According to PBEsol on HSE06 geometries, the Mg(B)-V(N) associate in h-boron nitride in P6_3/mmc (at the measured lattice, charge -1, spin 1/2, about Cs symmetry, nucleus: B with 2 N at 1.46 to 1.55 Å, with the most spin, mean of 2 alike) has an isotropic ¹¹B hyperfine coupling a of 15.0 MHz, an axial ¹¹B hyperfine coupling b (A∥ = a + 2b) of 15.4 MHz, a quadrupole coupling eQVzz/h of ¹¹B of 1.92 MHz and a net spin on the atom (in its Voronoi cell) of 0.262 electrons. According to DFT (r2SCAN), Pt(i) in zeta-niobia (remark: the spin is unsure; a lower state may be missing) has a unpaired electrons (charge +6) of 2, a unpaired electrons (charge +5) of 1, a unpaired electrons (charge +4) of 0.0, a unpaired electrons (charge +2) of 0.0, a local moment on the Pt atom (charge +6, in its PAW sphere) of 0.53 μB and a local moment on the Pt atom (charge +5, in its PAW sphere) of 0.32 μB. At the r²SCAN+rVV10 level, the etch step *InCl2 + Cl2(g) → *InCl2-Cl + Cl (on 1 P), where Cl is shared with In (Cl2 splitting its Cl-Cl bond; once the site has reacted with 2 Cl2) on bare InP(110) surface (cell area 1.47 nm²) (remark: the reference surface relaxed to a lower form) shows a length of the new In-Cl bond in the product of 2.55 Å. At the RPBE//rev-vdW-DF2 level, adsorbed Si2Cl6 on Sc–Si-terminated ScSi(010) (lattice constants ordered c < a < b) (remark: the same calculation in rev-vdW-DF2 missed its lab check; some starts fell apart, so it may be short-lived) shows an adsorption energy (negative if bound) of -2.17 eV and a formation energy (against HCl(g), SiH4(g) and H2(g)) of -6.18 eV. According to hybrid DFT (HSE06), the F(O)-La(Hf) associate in ordered Hf0.5Zr0.5O2 in Pc (polar orthorhombic phase, Hf and Zr in alternate (001) planes, charge +1, spin 1/2, on the O site with 1 Hf and 2 Zr at a mean 2.11 Å, about C1 symmetry, nucleus: O with 1 O at 2.07 Å, 1 Hf at 2.10 Å, 1 Zr at 2.11 Å and 1 La at 2.32 Å, with the most spin) (remark: a lower, rearranged state exists) has a principal ¹⁷O hyperfine value (smallest in size) of 23.8 MHz, a principal ¹⁷O hyperfine value (middle in size) of 24.8 MHz, a principal ¹⁷O hyperfine value (largest in size) of -232 MHz and a core-polarization part of the isotropic ¹⁷O hyperfine coupling of 73.4 MHz. At the DFT (r2SCAN) level, an O atom (bonded to 4 In at 2.15 to 2.30 Å) in a-In-Ga-O (cation ratio In:Ga = 1:1) (pristine structure from quench run 7) (remark: such values missed their lab check; a learned potential made the glass) shows a quadrupole coupling C_Q of ¹⁷O of 2.78 MHz and a field-gradient asymmetry η of 0.68. According to HISS, the N(O)-Ta(Hf) associate in m-hafnium dioxide (O site type: 3 × Hf at mean 2.08 Å, spin polarization 0 μB at q = +2 and 1 μB at q = +1) (remark: one charge is never the lowest (negative U); a lower electronic state was found; the host also self-traps holes; such values missed their lab check) has a vertical photoionization energy (hole release from charge +2) of 5.80 eV. According to HSE06 on r²SCAN+rVV10 geometries, cubic zinc-blende GaN with 16.7% of the cations substituted by Zn and 16.7% by Ge (stress-free, Ga32Zn8Ge8N48 SQS supercell, one configuration) (remark: not checked against measurements) has an energy relative to the wurtzite phase of -6.7 meV per formula unit. According to hybrid DFT (HSE06), Co on Ti's site in tetragonal SrTiO3 in I4/mcm (charge +1, spin 1, about C1 symmetry, nucleus: Ti with 6 O at 1.84 to 2.11 Å, 3.96 Å from the atom with the most spin) (remark: hardly checked against measurements for such a metal; a lower, rearranged state exists; some of the distortion may be the host's own) has a principal ⁴⁷Ti hyperfine value (smallest in size) of -0.27 MHz, a principal ⁴⁷Ti hyperfine value (middle in size) of -0.29 MHz, a principal ⁴⁷Ti hyperfine value (largest in size) of 1.00 MHz and a core-polarization part of the isotropic ⁴⁷Ti hyperfine coupling of 0.04 MHz. At the DFT (r2SCAN) level, wz-GaN:Be,Ge with 16.7% Be and 16.7% Ge as percentages of all cation sites (zero pressure, one Ga32Be8Ge8N48 SQS, single-domain state) (remark: not checked against measurements) shows a piezoelectric constant e33 of 0.53 C/m², a piezoelectric constant e31 of -0.27 C/m², a piezoelectric constant e15 of -0.18 C/m² and a piezoelectric constant e31,f of a clamped film of -0.39 C/m². At the hybrid DFT (HSE06) level, Al on Zn's site next to Li on Zn's site in InGaZnO4 in P2/m (Ga and Zn ordered in rows, charge +1, spin 1/2, about C1 symmetry, nucleus: Zn with 4 O at 1.96 to 2.04 Å, 2.04 Å from the atom with the most spin) (remark: the isotropic part lacks core polarization) shows an isotropic ⁶⁷Zn hyperfine coupling a of -13.4 MHz and an axial ⁶⁷Zn hyperfine coupling b (A∥ = a + 2b) of -0.70 MHz. According to rev-vdW-DF2, CH2CN(ads) on the mixed Ni–Si termination of NiSi(010) (unit cell edges b < a < c) has a shortest bond from adsorbate C to surface Si of 1.92 Å, a shortest bond from adsorbate N to surface Si of 1.80 Å, a shortest bond from adsorbate N to surface Ni of 2.05 Å, a C-H bond length within the adsorbate of 1.10 Å, a C-C bond length within the adsorbate of 1.48 Å and a C-N bond length within the adsorbate of 1.31 Å. According to DFT (r2SCAN), the Na(Ca)-V(F) associate in alpha-calcium difluoride (charge-state-specific ground-state geometry) (remark: not checked against measurements) has a relaxation volume (charge +1, Fermi level at the valence band top) of 0.7 Å³ and a relaxation volume (charge +1, Fermi level at the conduction band bottom) of 11.4 Å³. According to DFT (PBEsol), the band of the symmetric Si-Cl stretch of Cl bonded to Si (one mode per cell) at the reacting site after the step SiH2Cl2(g) → SiHCl2* + H* (at the two atoms of one dimer (bare Ge and bare Ge)) on clean Ge(001)-2×1 (2.6 nm² cell) (remark: not checked against measurements; the product may have lower forms; rough, from few k-points) has an infrared intensity (per cell, summed over both in-plane directions) of 1.0 km/mol. According to r²SCAN+rVV10//rev-vdW-DF2, the reaction ScCp3* → ScCp2* + (Cp)* on Al/Sc-terminated Al3Sc(111) precovered with 6.9 CH3 per nm² (A = 2.03 nm²) (remark: the same calculation in rev-vdW-DF2 missed its lab check on clean surfaces' barriers; the surface itself rearranges; the layer rearranges into a higher form than its reference, and a lower one may exist; only an estimate, as no saddle converged) has an activation barrier from the adsorbed reactant of 0.88 eV. At the ωB97X-D3(BJ) level, the oxidative addition RhH(CO)3(g) + Cl2(g) → RhHCl2(CO)3(g) (remark: the path may end in a higher isomer of the product) shows a reaction entropy at 298 K and 1 bar of -153.4 J/(mol K) and a zero-point contribution to the reaction enthalpy of 8.9 kJ/mol. According to PBEsol ΔSCF on r²SCAN geometries, Mg on Zr's site next to Y on Zr's site in monoclinic ZrO2 in P21/c (charge -1, atom: Mg with 7 O at 2.04 to 2.30 Å, part of the defect) (remark: such values missed their lab check, which had only other elements; the frozen core may make Mg's shifts 10 to 20% too large) has a core-level Mg 2p binding-energy shift (relative to Mg on Zr's site at charge -2) of 0.34 eV. At the DFT (PBEsol) level, random substitution of silicon by nitrogen in titanium monosilicide in Pnma (defect-to-lattice-site ratio 6.2:100, corresponding to 12% of the silicon positions) (remark: many defects may have changed form on relaxing) shows a typical distance from N to the nearest N of 3.44 Å, a typical distance from N to the nearest Si of 2.89 Å, a typical distance from N to the nearest Ti of 1.94 Å, a typical distance from Si to the nearest Si of 2.38 Å, a typical distance from Si to the nearest Ti of 2.51 Å and a typical distance from Ti to the nearest Ti of 3.02 Å. According to DFT (PBEsol), Mn at the Σ9 symmetric tilt boundary with GB plane (221) and tilt axis [1-10] in bcc Mo (1 solute atom per 0.89 nm²) (remark: the same calculation in r2SCAN missed its lab check) has a segregation energy from a substitutional site in bulk Mo (negative if bound) (most stable site) of -1.42 eV. At the harmonic transition-state theory on RPBE//rev-vdW-DF2 level, the reaction MoH2Cp2* → MoHCp2* + H* on Si-terminated tetragonal MoSi2(112) precovered with 7.3 H per nm² (A = 1.65 nm²) (remark: the surface itself rearranges; any barrier to entering the layer is left out; may be too fast, as any rise to the separated fragments isn't counted) shows a log10 of the reaction probability per collision from the gas (300 °C, if the layer doesn't block it) of -11.1. According to HSE06-D3(BJ) on r²SCAN+rVV10 geometries, AbC CaB-stacked ZrSSe on ZrS2, with ZrSSe ordered Se-Zr-S from the bottom (sites labeled bottom to top, uppercase for anions and lowercase for cations, strained to the same lattice parameter) (remark: not checked against measurements; sensitive to the layer spacing, which this method didn't relax) has an energy relative to AbC AbC stacking of 125.92 meV per unit cell. According to r²SCAN+rVV10, the band of the Zn-C stretch of CH3 bonded to Zn (one mode per cell) at the reacting site after the step Zn(CH3)2(g) + H* → ZnCH3* + CH4(g) (at a surface P atom; with one H on each dimer) on In0.5Ga0.5P(001)-(2×2) surface covered by H (simulation cell of 1.3 nm²) (remark: not checked against measurements; the product may have lower forms) has an infrared intensity (per cell, field normal to the surface) of 15 km/mol. According to DFT (r2SCAN), an O atom (of a hydroxyl; neighbours Zn at 1.99 Å (which has 4 O), In at 2.27 Å (6 O), In at 2.36 Å (6 O); H at 0.967 Å; 0.97 Å from the defect) at interstitial H (charge +1; as a hydroxyl; nearest metals Zn at 2.4 Å, In at 2.6 Å, In at 2.7 Å, Zn at 2.9 Å and Zn at 3.0 Å) in amorphous In-Ga-Zn oxide (In:Ga:Zn = 1:1:2) (remark: not checked against measurements; a learned potential made the glass; without the cell's charged background, about 0.2 eV higher per unit of positive charge; with the core hole its sign may differ) has an initial-state O 1s binding-energy shift (relative to its element's mean in the defect-free film) of 0.97 eV and an initial-state O 1s binding-energy shift (relative to the same atom without the defect) of 1.91 eV. At the RPBE//rev-vdW-DF2 level, Al(CH3)2Cl adsorbed on the Al-terminated Al3Ta(110) surface pre-covered by 7.2 Br nm⁻² (A = 1.4 nm²) (remark: the same calculation in rev-vdW-DF2 missed its lab check on clean surfaces; the surface itself rearranges; the layer rearranges into a lower form than its reference; may include a further rebuilding of the surface) shows an adsorption energy (negative if bound) of 0.37 eV. According to DFT (LDA), AlN (wurtzite), Y content 33.3% of cation sites (uniform switching path through layered-hexagonal, (0001) film, ε_biax = +1%, one quasirandom Al32Y16N48 cell) (remark: not checked against measurements) has a switching barrier of 250.6 meV per formula unit and an energy of the reversed state relative to the start, with the dopants left in place of 0.9 meV per formula unit. According to LAK on r²SCAN geometries, an O atom (bonded to 4 In; 2.87 Å from the defect) at an O vacancy (charge 0; the missing O was bonded to 3 In; nearest metals In at 1.5 Å, In at 1.9 Å, In at 2.7 Å, In at 2.8 Å and Zn at 2.9 Å) in amorphous In-Zn oxide (In:Zn = 5:1) (remark: such values missed their lab check; a learned potential made the glass) has a quadrupole coupling C_Q of ¹⁷O of 2.09 MHz. According to r²SCAN+rVV10, an O vacancy near the interface of HfSiO4 on Si(001) (0.4 Å into the amorphous HfSiO4 from interface 1, the upper (001) face of Si against HfSiO4, total charge 0, reaction: the O vacancy + H2 → 2 H on its cations) (remark: one path at one site in one model; not checked against measurements) has an energy of the initial state relative to the neutral site alone and H2 in the gas of 0.37 eV, an energy of the transition state relative to the neutral site alone and H2 in the gas of 1.12 eV and an energy of the final state relative to the neutral site alone and H2 in the gas of 0.15 eV. At the ωB97M-V//r²SCAN+rVV10 level, the reaction O-AlMe(OiPr)* + OH → O-Al(OH)(OiPr)* + Me (ligand's substitution by a radical; following O-H* + AlMe2(OiPr) → O-AlMe(OiPr)* + CH4; the grafted Al is bonded to one O and one OH of the surface) on α-cristobalite SiO2(101) with 4.9 single silanols per nm² (1.63 nm² cell) (remark: not checked against measurements; a barrierless path may exist; the saddle may be that of another motion) shows a transition-state energy (relative to the separated reactants) of -1.29 eV and a reverse barrier (from the adsorbed products) of 0.94 eV. According to binary-encounter-Bethe (BEB) theory on G0W0 levels//ωB97X-D3(BJ), gaseous B(allyl)Cl2 (name: (allyl)dichloroborane) (remark: this method missed its lab check) has a peak total electron-impact ionization cross section of 16.3 Å². At the r²SCAN+rVV10 level, the reaction O-H* + Nb(OEt)5 → O-Nb(OEt)4* + EtOH (first ligand exchange) on hydroxylated α-phase Al2O3(0001) at 15.3 bridging OH per nm² (simulation cell of area 1.37 nm²) (remark: this method missed its lab check on barriers; the path ends above the lowest product, and the step's own rise may be far lower) shows an overall barrier (largest rise from any state to a later one, desorption included) of 1.62 eV. According to HSE06 on r²SCAN geometries, an In atom (with a share of the trapped electrons; neighbours O at 2.09, 2.10 and 2.11 Å; nearest metal In at 2.74 Å; 1.82 Å from the defect) at an O vacancy (charge 0; the missing O was bonded to 3 In and 1 Zn; nearest metals In at 1.8 Å, In at 2.1 Å, Zn at 2.4 Å, In at 2.4 Å and Ga at 2.9 Å) in amorphous mixed oxide of indium, gallium and zinc in the atomic proportions 3:1:1 (remark: such values missed their lab check, which had only other elements; a learned potential made the glass) has a quadrupole coupling C_Q of ¹¹⁵In of -217 MHz and a field-gradient asymmetry η of 0.56. At the transition-state theory on r²SCAN+rVV10 level, the reaction Ca-O + H2 → Ca-H + H-O of one molecule with one Ca-O bond in non-crystalline CaMgSi2O6 (representative site with a 2.36 Å Ca–O bond, target Ca bound to 6 O, leaving O bound to 1 Si, 1 Mg and 1 Ca inclined at 104° and 129° to the bond) (remark: not checked against measurements; a learned potential made the glass; may be several orders of magnitude too high; the search is unsure in glasses with a metal; the attacked bond doesn't fully break; no tunnelling or back reaction) shows a log10 of the rate constant in s⁻¹ (once the molecule is beside the bond, 25 °C) of -31.0 and a log10 of the rate per bond in s⁻¹ (in equilibrium with the gas at 1 bar, 25 °C) of -38.0.